First-principles data

A chemically disordered alloy of Y₀.₇₅La₀.₂₅B₄ (#127) was studied in r2SCAN, where its ΔH_mix equals 6.8 meV atom⁻¹, its symmetric Margules parameter W equals 0.181 eV per shared site, its calculated density equals 4.61 g/cm3 and its relative volume deviation from Vegard's law equals 0.2 %. Within r2SCAN+rVV10, a chemically disordered alloy of Cd₀.₂₅Mg₀.₇₅GeAs₂ (#122) is found to have a ΔH_mix of -0.3 meV atom⁻¹, a symmetric Margules parameter W of -0.006 eV per shared site, a calculated density of 4.55 g/cm3 and a relative volume deviation from Vegard's law of 0.0 %. Within r2SCAN, a random alloy of CaIr0.25Pt0.75O3 (Cmcm) is found to have a ΔH_mix of -1.7 meV atom⁻¹, a symmetric Margules parameter W of -0.044 eV per shared site, a net magnetic spin moment μ_spin of 0.00 Bohr magnetons per atom, a calculated density of 8.23 g/cm3 and a relative volume deviation from Vegard's law of 0.0 %. Within r2SCAN, a random alloy of Mo0.619Cr0.381Si2 (P6222) is found to have a ΔH_mix of 20.8 meV atom⁻¹, a symmetric Margules parameter W of 0.264 eV per shared site, a calculated density of 5.90 g/cm3 and a relative volume deviation from Vegard's law of 0.6 %. A random alloy of Ni0.5Fe0.5WO4 (P2/c) was studied in r2SCAN+U, where its ΔH_mix equals 1.4 meV atom⁻¹, its symmetric Margules parameter W equals 0.035 eV per shared site, its net magnetic spin moment μ_spin equals 0.00 Bohr magnetons per atom, its calculated density equals 7.69 g/cm3 and its relative volume deviation from Vegard's law equals -0.2 %. A random alloy of Y5IrRhIn4 (Pbam) was studied in r2SCAN, where its ΔH_mix equals -0.9 meV atom⁻¹, its symmetric Margules parameter W equals -0.020 eV per shared site, its calculated density equals 7.51 g/cm3 and its relative volume deviation from Vegard's law equals 0.0 %. A chemically disordered alloy of HfSTe (#164) was studied in r2SCAN+rVV10, where its ΔH_mix equals 22.8 meV atom⁻¹, its symmetric Margules parameter W equals 0.137 eV per shared site, its calculated density equals 6.80 g/cm3 and its relative volume deviation from Vegard's law equals 4.4 %. Within r2SCAN, a chemically disordered alloy of Sn₀.₉₂₉Zr₀.₀₇₁O₂ (#136) is found to have a ΔH_mix of 5.6 meV atom⁻¹, a symmetric Margules parameter W of 0.253 eV per shared site, a calculated density of 6.78 g/cm3 and a relative volume deviation from Vegard's law of 0.1 %.